PET-OMAD-S (machine-learned potential) run on TaCs2SBr5 in I4mm (remark: without LO-TO splitting) finished: top zone-centre optical mode = 460 cm-1